Calculated properties

## monoclinic Pd<sub>7</sub>Se<sub>2</sub> (001)/tetragonal Pd<sub>4</sub>Se (100) stack
r2SCAN+rVV10 results
interfacial work of separation: 2.91 J m-2
shortest nearest-neighbor distance across the interface: 2.42 angstrom
contact potential difference: 0.244 eV

## Gd<sub>5</sub>Si<sub>3</sub>/Ge (111) stack
DFT-r2SCAN results
interfacial energy: -0.653 J m-2

## bcc Li (110)/cubic Mo<sub>3</sub>Ga (110) stack, lattice match 4
r2SCAN+rVV10 results
interfacial work of separation: 2.38 J m-2
shortest nearest-neighbor distance across the interface: 2.62 angstrom
contact potential difference: -0.621 eV

## hexagonal Zr<sub>5</sub>Al<sub>3</sub>C (10-10)/cubic LaSn<sub>3</sub> (110) stack
r2SCAN+rVV10 results
interfacial work of separation: 2.52 J m-2
shortest nearest-neighbor distance across the interface: 2.73 angstrom
contact potential difference: 0.396 eV

## body-centered tetragonal In (110)/M'-GdTaO<sub>4</sub> (11-1) stack
r2SCAN+rVV10 results
remark: this method failed a lab check: work of separation
interfacial work of separation: 0.444 J m-2

## orthorhombic NiSi (001)/fcc Cu (111) stack, lattice match 3
r2SCAN+rVV10 results
interfacial work of separation: 3.07 J m-2
shortest nearest-neighbor distance across the interface: 2.21 angstrom
contact potential difference: -0.295 eV

## B<sub>27</sub>-TiB (101)/hexagonal AlN (10-10)
r2SCAN+rVV10 with HSE06 band edges results
remark: this method failed a lab check: a barrier's change between two metals on one substrate
electron Schottky barrier: 1.91 eV
hole Schottky barrier: 3.74 eV

## hexagonal MnAs (10-10)/rhombohedral Ni<sub>3</sub>S<sub>2</sub> (10-11) stack, lattice match 2
r2SCAN+rVV10 results
interfacial work of separation: 1.00 J m-2
shortest nearest-neighbor distance across the interface: 2.29 angstrom
contact potential difference: 0.199 eV

## tetragonal BaCu<sub>2</sub>O<sub>2</sub> (100)/orthorhombic Si<sub>2</sub>N<sub>2</sub>O (100) stack
r2SCAN+rVV10 results
shortest nearest-neighbor distance across the interface: 1.92 angstrom

## Pb (111)/AlF<sub>3</sub> (01−12)
r2SCAN+rVV10 with HSE06 band edges results
electron Schottky barrier: 1.42 eV

## fcc Al (111)/rhombohedral AlF<sub>3</sub> (01-12) stack, lattice match 4
r2SCAN+rVV10 results
remark: this method failed a lab check: work of separation
interfacial work of separation: 0.416 J m-2

## rhombohedral AgScO<sub>2</sub> (0001)/orthorhombic PtF<sub>4</sub> (110) stack
r2SCAN+rVV10 results
interfacial work of separation: 1.42 J m-2
shortest nearest-neighbor distance across the interface: 2.27 angstrom
interface dipole: -3.55 eV

## monoclinic Ga<sub>2</sub>O<sub>3</sub> (100)/rhombohedral CuAlO<sub>2</sub> (01-12) stack
r2SCAN+rVV10 results
interfacial work of separation: 1.38 J m-2
shortest nearest-neighbor distance across the interface: 1.91 angstrom
interface dipole: -0.703 eV

## Y<sub>2</sub>MgNi<sub>16</sub> in R3m, (01-11) slab
DFT-r2SCAN results
surface energy per unit area: 2.03 J m-2

## MoTeS/PdSe<sub>2</sub> bilayer
r2SCAN+rVV10 with HSE06 band edges results
ΔE<sub>c</sub> (MoTeS relative to PdSe<sub>2</sub>): -0.963 eV

## tetragonal WSi<sub>2</sub> (001)/rutile IrO<sub>2</sub> (110) stack
r2SCAN+rVV10 results
interfacial work of separation: 4.33 J m-2
shortest nearest-neighbor distance across the interface: 1.64 angstrom
contact potential difference: -1.38 eV

## rhombohedral Al<sub>2</sub>O<sub>3</sub> (01-12) covered by monoclinic Ta<sub>2</sub>O<sub>5</sub> (111)
r2SCAN+rVV10 with HSE06 band edges results
ΔE<sub>v</sub> (Ta<sub>2</sub>O<sub>5</sub> relative to Al<sub>2</sub>O<sub>3</sub>): 0.263 eV
ΔE<sub>c</sub> (Ta<sub>2</sub>O<sub>5</sub> relative to Al<sub>2</sub>O<sub>3</sub>): -3.25 eV

## fcc Au (111)/WC-type ZrTe (11-20) stack
r2SCAN+rVV10 results
interfacial work of separation: 1.78 J m-2
shortest nearest-neighbor distance across the interface: 2.74 angstrom
contact potential difference: 1.57 eV

## Si<sub>0.1</sub>Zr<sub>0.9</sub>O<sub>2</sub>/4H-SiC stack
r2SCAN with hybrid band edges results
remark: a learned potential made the glass
valence-band offset ΔE<sub>v</sub> (barrier for holes): 2.33 eV

## fluorite CaF<sub>2</sub> (111)/trigonal SnSe<sub>2</sub> (0001) stack
r2SCAN+rVV10 results
interfacial work of separation: 0.305 J m-2
shortest nearest-neighbor distance across the interface: 3.35 angstrom
interface dipole: 0.233 eV

## X<sub>1</sub>-La<sub>2</sub>SiO<sub>5</sub> (100)/hexagonal CdSe (11-20) stack
r2SCAN+rVV10 results
interfacial work of separation: 0.748 J m-2
shortest nearest-neighbor distance across the interface: 2.35 angstrom
interface dipole: -1.90 eV

## hexagonal WSe<sub>2</sub> (0001) covered by orthorhombic SrZnO<sub>2</sub> (100), lattice match 2
r2SCAN+rVV10 with HSE06 band edges results
ΔE<sub>v</sub> (SrZnO<sub>2</sub> relative to WSe<sub>2</sub>): 0.298 eV
ΔE<sub>c</sub> (SrZnO<sub>2</sub> relative to WSe<sub>2</sub>): 2.74 eV

## Pnma PdGe(111) on Cmc21 BaMgF4(010)
r2SCAN+rVV10 results
remark: this method failed a lab check: work of separation
interfacial work of separation: 0.479 J m-2

## cubic Si (110) covered by trigonal HfS<sub>2</sub> (0001)
r2SCAN+rVV10 with HSE06 band edges results
ΔE<sub>v</sub> (HfS<sub>2</sub> relative to Si): -0.811 eV
ΔE<sub>c</sub> (HfS<sub>2</sub> relative to Si): -0.0805 eV